First-principles data

Within HSE06-D3(BJ) on r2SCAN+rVV10 geometries, a lone CO molecule on free-standing monolayer 1H-MoS2 with a hole of one ring made by removing three Mo and three S columns (remark: r2SCAN+rVV10 missed its lab check on the few such cases measured; the empty sheet may be in a higher spin state; one such state, which may not be the lowest) is found to have an energy of the chemisorbed state relative to the free gas molecule of -2.01 eV.
one Ne atom on free-standing monolayer 1H-MoSe2 with one Se vacancy in the upper face was studied in RPBE-D3(0) on r2SCAN+rVV10 geometries (remark: r2SCAN+rVV10 missed its lab check on the few such cases measured; bonds of the sheet break open; new bonds form within the sheet; partly strain, at r2SCAN+rVV10's lattice constant), where its potential energy at the permeation saddle point relative to infinite gas–sheet separation equals 6.80 eV, its permeation barrier measured from the upper-side physisorbed state equals 6.86 eV and its energy needed to climb from the intrapore minimum to the highest point on the way through equals 4.25 eV.
one CO2 molecule on free-standing monolayer h-BN with a 16-atom hole (four rings, fused as in pyrene) whose 10 rim atoms each carry one H (the relaxed defect's two sides differ, and one is called the upper) was studied in HSE06-D3(BJ) on r2SCAN+rVV10 geometries (remark: r2SCAN+rVV10 missed its lab check on the few such cases measured; partly strain, at r2SCAN+rVV10's lattice constant; only a gas that has settled in a well meets a barrier), where its potential energy at the permeation saddle point relative to infinite gas–sheet separation equals -0.132 eV.
one Ne atom on free-standing graphene with a four-atom hole (one C and its three neighbours) was studied in HSE06-D3(BJ) on r2SCAN+rVV10 geometries (remark: r2SCAN+rVV10 missed its lab check on the few such cases measured; partly strain, at r2SCAN+rVV10's lattice constant), where its potential energy at the permeation saddle point relative to infinite gas–sheet separation equals 1.58 eV and its activation energy for permeation from the physisorbed state equals 1.60 eV.
Within HSE06-D3(BJ) on r2SCAN+rVV10 geometries, one H2O molecule on free-standing graphene with a four-atom hole (one C and its three neighbours) (remark: r2SCAN+rVV10 missed its lab check on the few such cases measured; partly strain, at r2SCAN+rVV10's lattice constant) is found to have a potential energy at the permeation saddle point relative to infinite gas–sheet separation of 2.88 eV.
Within HSE06-D3(BJ) on r2SCAN+rVV10 geometries, an isolated Ar atom on unsupported monolayer WSe2 (1H phase) with one upper-surface Se vacancy (remark: r2SCAN+rVV10 missed its lab check on the few such cases measured; new bonds form within the sheet; an electronic state is unsure) is found to have an energy at the minimum within the aperture relative to the separated gas and sheet of 2.28 eV.
one Ne atom on free-standing monolayer 1H-MoS2 with a vacancy of one Mo and all its six S neighbours was studied in r2SCAN+rVV10 (remark: r2SCAN+rVV10 missed its lab check on the few such cases measured; the empty opening is metastable), where its potential energy at the permeation saddle point relative to infinite gas–sheet separation equals 0.38 eV and its activation energy for permeation from the physisorbed state equals 0.47 eV.